Q: What does DFT-PBEsol give for Ba4AlInSn2Sb2 (Pm, #6)?
A: The electronic density of states near the Fermi level (within about 0.2 eV) is 0.130 states/eV per atom.

Q: What does DFT-HSE06 give for LaFe2CoC (P4/mmm, #123) (remark: doubtful: the cell isn't fully relaxed)?
A: The electronic density of states near the Fermi level (within about 0.2 eV) is 0.211 states/eV per atom, the spin polarisation near the Fermi level is -60.15 %, the elastic modulus C11 is 159.7 GPa, the elastic modulus C12 is 147.9 GPa, the elastic modulus C13 is 74.52 GPa and the elastic modulus C33 is 129.7 GPa.

Task: estimate the mBEEF result for RuCu2Al3 (P-3m1, #164).
Answer: electronic density of states near the Fermi level (within about 0.2 eV) 0.297 states/eV per atom

Task: estimate the r2SCAN-L result for Fe3IrN (Pm-3m).
Answer: electronic density of states near the Fermi level (within about 0.2 eV) 0.935 states/eV per atom, spin polarisation near the Fermi level -23.23 % and largest atomic spin magnetic moment 2.383 Bohr magnetons

Q: What does SG4 give for Cd4SSe2Te (P4/mmm)?
A: The electronic density of states near the Fermi level (within about 0.2 eV) is 0.180 states/eV per atom, the polycrystalline shear modulus in the Voigt-Reuss-Hill approximation is 30.15 GPa, the VRH-averaged elastic modulus E is 78.93 GPa, the elastic modulus C11 is 106.1 GPa, the elastic modulus C12 is 60.24 GPa and the elastic modulus C13 is 41.08 GPa.

Task: estimate the MS-B86bl result for Ti5Mo3 (P4/mmm, #123) (-2.25% uniaxial deformation along [001]).
Answer: electronic density of states near the Fermi level (within about 0.2 eV) 1.529 states/eV per atom

Task: estimate the HSEsol result for Bi2Se2Te (I4/mmm, #139).
Answer: electronic density of states near the Fermi level (within about 0.2 eV) 0.215 states/eV per atom

Task: estimate the DFT-PBEsol result for TaCoNiAl5 (Pmm2, #25) (cell parameters taken from TaNbNiAl5).
Answer: electronic density of states near the Fermi level (within about 0.2 eV) 0.508 states/eV per atom, polycrystalline shear modulus in the Voigt-Reuss-Hill approximation 57.97 GPa, VRH-averaged elastic modulus E 145.0 GPa, ν (Hill average) 0.251, longitudinal wave speed cL in a polycrystal 5.405 km/s and transverse sound velocity vt of the polycrystalline aggregate 3.118 km/s

Task: estimate the DFT-PBEsol result for Ni2AuZn (I4/mmm, #139) ((001)-plane biaxial strain: -1.5%) (remark: doubtful: the average over energy may be far from the value at the Fermi level itself, and can even change the other way).
Answer: electronic density of states near the Fermi level (within about 0.2 eV) 0.888 states/eV per atom

Q: What does LAK give for Ru2NiAl2 (I4mm, #107) (ε = +2.4% along [001], all other strain components zero)?
A: The electronic density of states near the Fermi level (within about 0.2 eV) is 0.943 states/eV per atom.

Q: What does DFT-PBEsol give for FeCuNi3 (Imm2, #44)?
A: The electronic density of states near the Fermi level (within about 0.2 eV) is 0.976 states/eV per atom, the spin polarisation near the Fermi level is -60.65 % and the largest atomic spin magnetic moment is 2.659 Bohr magnetons.

Q: What does rev-vdW-DF2 give for Nb2Se (P4/nmm, #129) ((001)-plane biaxial strain: +2%)?
A: The electronic density of states near the Fermi level (within about 0.2 eV) is 0.601 states/eV per atom.

Q: What does DFT (LDA) give for Pt5CdSi (P4/mmm, #123)?
A: The electronic density of states near the Fermi level (within about 0.2 eV) is 0.627 states/eV per atom.

Task: estimate the DFT-HSE06 result for Sr2Cu6Sn (C2/m, #12).
Answer: electronic density of states near the Fermi level (within about 0.2 eV) 0.308 states/eV per atom

Q: What does SCAN give for Ti4RuAlC2 (P-6m2)?
A: The electronic density of states near the Fermi level (within about 0.2 eV) is 0.632 states/eV per atom.

Task: estimate the AM05 result for Lu2SiSe (R-3m, #166).
Answer: electronic density of states near the Fermi level (within about 0.2 eV) 0.251 states/eV per atom and average Fermi velocity 5.146 10⁵ m/s

Q: What does DFT (LDA) give for Mn (Pm-3n, #223)?
A: The electronic density of states near the Fermi level (within about 0.2 eV) is 1.741 states/eV per atom.

Q: What does DFT-HSE06 give for Lu2IrCo (P4/mmm)?
A: The electronic density of states near the Fermi level (within about 0.2 eV) is 0.310 states/eV per atom, the spin polarisation near the Fermi level is -1.67 % and the largest atomic spin magnetic moment is 1.583 Bohr magnetons.

Q: What does OFR2 give for YSn2N3 (I4/mmm, #139)?
A: The electronic density of states near the Fermi level (within about 0.2 eV) is 0.288 states/eV per atom.

Task: estimate the r2SCAN+rVV10 result for Pd7Ge (Fm-3m, #225).
Answer: electronic density of states near the Fermi level (within about 0.2 eV) 1.225 states/eV per atom

Q: What does HSEsol give for HfTa (Pm-3m, #221) ((001)-plane biaxial strain: -1.5%)?
A: The electronic density of states near the Fermi level (within about 0.2 eV) is 1.556 states/eV per atom, the average Fermi velocity is 4.834 10⁵ m/s and the average in-plane normal stress (+ tensile, − compressive) is -0.001 GPa.

Q: What does DFT-PBEsol give for Ag2CuSn (Fm-3m, #225)?
A: The electronic density of states near the Fermi level (within about 0.2 eV) is 0.224 states/eV per atom and the average Fermi velocity is 11.56 10⁵ m/s.

Task: estimate the DFT-PBEsol result for TaMo2W3Al2 (C2, #5).
Answer: electronic density of states near the Fermi level (within about 0.2 eV) 0.303 states/eV per atom

Task: estimate the SCAN result for Ti2Mo2CN (Imm2, #44) (-4.5% biaxial strain in (100), no Poisson relaxation).
Answer: electronic density of states near the Fermi level (within about 0.2 eV) 0.786 states/eV per atom